Formula; Symmetry; Case; lab value; Theory; Remark; Result
Sn2HfSe5S; No. 8; -; -; r2SCAN+D3(BJ); -; "ρ_calc 6.066 g/cc; average nearest-neighbor distance ⟨dNN⟩ 2.650 Å; cell parameter a 14.18 Å; unit-cell edge length b 3.765 Å; c-axis length 8.938 Å; ∠(a, c) of the conventional cell 104.8 degrees"
MnFe2Sn; P4/mmm; -; -; PBEsol; -; "ρ_calc 9.265 g/cc; average nearest-neighbor distance ⟨dNN⟩ 2.553 Å; cell parameter a 4.039 Å; c-axis length 6.270 Å; mean Sn-site bond distance (CN = 8) 2.556 Å"
Hf5TiC4N2; C2/m; -; -; r²SCAN; -; "ρ_calc 11.90 g/cc; average nearest-neighbor distance ⟨dNN⟩ 2.251 Å; cell parameter a 16.72 Å; unit-cell edge length b 3.225 Å; c-axis length 5.581 Å; ∠(a, c) of the conventional cell 109.5 degrees"
AgCo4Ni3; C2/m; -; -; r²SCAN; -; "ρ_calc 9.358 g/cc; average nearest-neighbor distance ⟨dNN⟩ 2.456 Å; cell parameter a 16.73 Å; unit-cell edge length b 2.547 Å; c-axis length 4.335 Å; ∠(a, c) of the conventional cell 92.95 degrees"
Co4CuNiAl2; No. 65; -; -; PBEsol; -; "ρ_calc 7.715 g/cc; average nearest-neighbor distance ⟨dNN⟩ 2.482 Å; cell parameter a 5.028 Å; unit-cell edge length b 7.034 Å; c-axis length 5.014 Å; mean Cu-site bond distance (CN = 12) 2.510 Å"
Ti6MnSb2; No. 189; -; -; PBEsol; -; "ρ_calc 6.363 g/cc; average nearest-neighbor distance ⟨dNN⟩ 2.627 Å; cell parameter a 7.277 Å; c-axis length 3.332 Å; mean Mn-site bond distance (CN = 6) 2.414 Å"
NiTa2O6 (nickel tantalate); No. 113; -; -; r²SCAN; -; "ρ_calc 8.376 g/cc; average nearest-neighbor distance ⟨dNN⟩ 1.922 Å; cell parameter a 4.716 Å; c-axis length 9.209 Å"
RhPdNi2Si2; No. 99; -; -; r²SCAN; -; "ρ_calc 8.626 g/cc; average nearest-neighbor distance ⟨dNN⟩ 2.325 Å; cell parameter a 3.482 Å; c-axis length 6.080 Å; mean Si-site bond distance (CN = 9) 2.424 Å"
InPd4BiSb2; No. 8; Cm site ordering; -; r²SCAN; -; "ρ_calc 9.873 g/cc; average nearest-neighbor distance ⟨dNN⟩ 2.724 Å; cell parameter a 8.200 Å; unit-cell edge length b 11.45 Å; c-axis length 8.194 Å; ∠(a, c) of the conventional cell 119.7 degrees"
Mn2Li3Au3; No. 47; -; -; PBEsol; not the ground state; "ρ_calc 9.960 g/cc; average nearest-neighbor distance ⟨dNN⟩ 2.673 Å; cell parameter a 3.277 Å; unit-cell edge length b 4.223 Å; c-axis length 8.693 Å; mean Li-site bond distance (CN = 12) 2.807 Å"
wurtzite MgO; P63mc; -; MgO (periclase, Fm-3m): density = 3.6 g/cm³ (298 K); PBEsol; -; "ρ_calc 2.828 g/cc; average nearest-neighbor distance ⟨dNN⟩ 1.974 Å; cell parameter a 3.301 Å; c-axis length 5.016 Å; mean Mg-site bond distance (CN = 4) 1.979 Å"
Fe4CoRh; No. 216; -; -; r²SCAN; -; "ρ_calc 8.510 g/cc; average nearest-neighbor distance ⟨dNN⟩ 2.503 Å; cell parameter a 6.699 Å; mean Fe-site bond distance (CN = 6) 2.369 Å"
Fe2Ir4Pt3; No. 12; -; -; PBEsol; not the ground state; "ρ_calc 19.54 g/cc; average nearest-neighbor distance ⟨dNN⟩ 2.642 Å; cell parameter a 8.448 Å; unit-cell edge length b 3.841 Å; c-axis length 8.068 Å; ∠(a, c) of the conventional cell 107.9 degrees"
Au2SnBi; P-6m2; P-6m2 order with 100% unlike pairs; -; r²SCAN; -; "ρ_calc 12.21 g/cc; average nearest-neighbor distance ⟨dNN⟩ 2.851 Å"
NbPtS2Se2; Cm; -; -; r2SCAN+D3(BJ); -; "ρ_calc 6.866 g/cc; average nearest-neighbor distance ⟨dNN⟩ 2.431 Å; cell parameter a 13.12 Å; unit-cell edge length b 3.503 Å; c-axis length 6.001 Å; ∠(a, c) of the conventional cell 116.6 degrees"
SrIr3Zn2; No. 191; -; -; r²SCAN; -; "ρ_calc 12.55 g/cc; average nearest-neighbor distance ⟨dNN⟩ 2.671 Å; cell parameter a 5.465 Å; c-axis length 4.067 Å; mean Zn-site bond distance (CN = 6) 2.574 Å"
V6Pt7; No. 166; -; -; PBEsol; -; "ρ_calc 14.17 g/cc; average nearest-neighbor distance ⟨dNN⟩ 2.535 Å; cell parameter a 5.104 Å; c-axis length 26.05 Å; mean distance between the V site and its first-shell neighbors 2.940 Å"
CaTiN2; No. 141; -; -; r²SCAN; -; "ρ_calc 4.091 g/cc; average nearest-neighbor distance ⟨dNN⟩ 2.090 Å; cell parameter a 4.569 Å; c-axis length 9.018 Å; mean Ca-site bond distance (CN = 6) 2.360 Å"
C4O6; No. 14; -; -; rVV10; -; "ρ_calc 2.148 g/cc; average nearest-neighbor distance ⟨dNN⟩ 1.290 Å; cell parameter a 4.725 Å; unit-cell edge length b 5.836 Å; c-axis length 9.073 Å; ∠(a, c) of the conventional cell 117.1 degrees"
Re4Fe2PtCo3; P4mm; -; -; PBEsol; doubtful; "ρ_calc 16.22 g/cc; average nearest-neighbor distance ⟨dNN⟩ 2.517 Å; cell parameter a 3.052 Å; c-axis length 13.50 Å; mean distance between the Co site and its first-shell neighbors 2.671 Å"
MgKCl3; No. 148; -; MgKCl3 (phase not stated): density = 2.2 g/cm³; HSE06; -; "ρ_calc 2.077 g/cc; average nearest-neighbor distance ⟨dNN⟩ 2.624 Å; cell parameter a 6.738 Å; c-axis length 20.71 Å; mean K-site bond distance (CN = 3) 3.039 Å"
Ba3ScCa2O9; No. 164; -; -; r²SCAN; -; "ρ_calc 4.620 g/cc; average nearest-neighbor distance ⟨dNN⟩ 2.309 Å; cell parameter a 6.107 Å; c-axis length 7.579 Å; mean Ca-site bond distance (CN = 6) 2.227 Å"
NbRh3; No. 194; -; -; r²SCAN; -; "ρ_calc 11.54 g/cc; average nearest-neighbor distance ⟨dNN⟩ 2.711 Å; cell parameter a 5.501 Å; c-axis length 4.412 Å; mean Rh-site bond distance (CN = 12) 2.732 Å"
Pt3Au5; Cmmm; -; -; r²SCAN; -; "ρ_calc 19.56 g/cc; average nearest-neighbor distance ⟨dNN⟩ 2.824 Å; cell parameter a 8.137 Å; unit-cell edge length b 8.311 Å; c-axis length 3.942 Å; mean Au-site bond distance (CN = 12) 2.870 Å"
Ca3In2Ge4; No. 12; -; -; r²SCAN; -; "ρ_calc 4.848 g/cc; average nearest-neighbor distance ⟨dNN⟩ 2.779 Å; cell parameter a 12.49 Å; unit-cell edge length b 4.182 Å; c-axis length 9.087 Å; ∠(a, c) of the conventional cell 112.5 degrees"
cubic perovskite BaNbO3; Pm-3m; -1% biaxial strain in the (110) plane; -; r²SCAN; -; "ρ_calc 6.784 g/cc; average nearest-neighbor distance ⟨dNN⟩ 2.205 Å; shortest Nb–neighbor distance in the first coordination shell 2.029 Å; longest Nb–X distance (X = first-shell neighbor) 2.048 Å; strain along the (110) plane normal 0.850 %"
TeO2H2; No. 123; -; -; r2SCAN+D3(BJ); -; "ρ_calc 2.511 g/cc; average nearest-neighbor distance ⟨dNN⟩ 1.493 Å; cell parameter a 3.983 Å; mean distance between the H site and its first-shell neighbors 0.746 Å"
ScRh4In3; Pmmm; -; -; r²SCAN; -; "ρ_calc 10.09 g/cc; average nearest-neighbor distance ⟨dNN⟩ 2.770 Å; cell parameter a 3.358 Å; unit-cell edge length b 4.423 Å; c-axis length 8.876 Å; mean In-site bond distance (CN = 14) 2.966 Å"
Sc6SnGeTe4; No. 12; -; -; r²SCAN; -; "ρ_calc 5.389 g/cc; average nearest-neighbor distance ⟨dNN⟩ 2.841 Å; cell parameter a 21.56 Å; unit-cell edge length b 4.109 Å; c-axis length 7.157 Å; ∠(a, c) of the conventional cell 109.2 degrees"
Mn2Ag5Ga; No. 55; -; -; r²SCAN; not the ground state; "ρ_calc 8.872 g/cc; average nearest-neighbor distance ⟨dNN⟩ 2.791 Å; cell parameter a 5.699 Å; unit-cell edge length b 11.35 Å; c-axis length 4.159 Å; mean Ag-site bond distance (CN = 12) 2.884 Å"
B4BiAsSb2; No. 38; -; -; r²SCAN; -; "ρ_calc 6.720 g/cc; average nearest-neighbor distance ⟨dNN⟩ 2.185 Å; cell parameter a 3.679 Å; unit-cell edge length b 7.368 Å; c-axis length 10.40 Å; mean Bi-site bond distance (CN = 4) 2.315 Å"
Ti2Au2AlGa; No. 115; -; -; HSE06; -; "ρ_calc 8.803 g/cc; average nearest-neighbor distance ⟨dNN⟩ 2.615 Å; cell parameter a 4.276 Å; c-axis length 6.049 Å; mean Ga-site bond distance (CN = 10) 2.867 Å"